DFT results

We ran vdW-DF2 on SiMe2(NMe2)2 adsorbed on Mo(110), with half a layer of O in threefold hollows (2×1) (coverage 0.89 per nm², intact) (remark: not checked against measurements) and found that its energy of adsorption, negative when adsorption is favorable is -0.70 eV.
When the vacancy–Si complex (Va$_{\mathrm{C}}$–Si$_{\mathrm{C}}$) in 4H-SiC (P6$_3$mc) (4H polytype, charge -1, spin 1/2, on the quasi-cubic site of C and the quasi-cubic site of C, about C1 symmetry, nucleus: C with 4 Si at 1.87 to 1.96 Å, 4.64 Å from the atom with the most spin, mean of 2 alike) is calculated with DFT-HSE06, the smallest-magnitude principal component of the carbon-13 HFC tensor is 50.3 MHz, the principal ¹³C hyperfine coupling constant of intermediate magnitude is 50.9 MHz, the principal ¹³C hyperfine coupling constant of largest magnitude is 64.5 MHz and the part of the ¹³C hyperfine constant a$_{iso}$ due to core-electron spin polarization is -3.79 MHz.
We ran r2SCAN ΔSCF on r2SCAN+rVV10 geometries on a C atom (bonded to 3 H and C; one of 4 alike) of intact adsorbed Si(OEt)4 on clean Ir(111) (coverage 0.98 per nm²) (remark: its lab check passed, but had no case like this) and found that its E$_B$(C 1s) (E$_F$ = 0, calibrated to one experimental line) is 284.54 eV.
When aqueous-phase Si–C bond cleavage by H2O in a Si(OH)$_3$-CH$_3$ cluster model of low-k organosilicate glass (3 further explicit waters, in pure water, associative path) is calculated with PBE0-D3(BJ)/SMD//B3LYP-D4 (remark: this method missed its lab check; the change with temperature is unreliable), the log10 of the pseudo-first-order Eyring rate constant per bond in s⁻¹ at 80 °C in pure water is -18.5 and the log10 of the pseudo-first-order Eyring rate constant per bond in s⁻¹ at 160 °C in pure water is -14.5.
We ran r2SCAN+rVV10 on α-PbO2-type TiO2 with 2 In for Ti and 1 O vacancy in 12 formula units (lowest arrangement found, stress-free) (remark: this method missed its lab check; the rutile cell can't hold a distortion that may lower it; these methods wrongly put other TiO2 phases below rutile; the α-PbO2-type cell's phonons weren't tested) and found that its relative phase energy E − E(rutile) is -30.1 meV per formula unit.
When an isolated pair of neutral Ti and Zn atoms (lowest electronic state found, positive if the Zn end is positive) is calculated with scalar-relativistic r2SCAN, the μ(R = 0.2 Å) is 1.37 D, the μ(R = 0.25 Å) is -0.73 D, the μ(R = 0.3 Å) is -0.93 D, the μ(R = 0.35 Å) is -1.62 D, the μ(R = 0.4 Å) is -3.32 D and the μ(R = 0.45 Å) is -3.57 D.
We ran r2SCAN+rVV10 on HfCp2Me2 adsorbed on bare β-Mo2N(001) (coverage 0.69 per nm², intact) (remark: partly dissociated, with a bond stretched by over 18%; the surface is metastable, as it has a lower form) and found that its largest C-H bond length change upon adsorption is 0.060 angstrom.
When In$_2$O$_3$ (Ia-3) doped on In sites at an atomic ratio Ge/(Ge + In) = 6.25% (1.9×10²¹ cm⁻³) (periodic array of neutral dopants, site beside 6 O, at the undoped r2SCAN lattice, site symmetry -3, no spin-orbit coupling) is calculated with DFT-r2SCAN (remark: the same calculation in HSE06 missed its lab check; another form is close in energy, and other methods may prefer it), the calculated band gap change of the undoped host at the same electron concentration in a jellium background is -0.041 eV, the blue shift of the absorption edge of the undoped host at the same electron concentration in jellium is 1.685 eV, the optical mass of the pristine host at the same free-electron density with compensating jellium is 0.462 mₑ and the unscreened plasma frequency of the undoped host with the same number of electrons in a jellium background is 2.39 eV.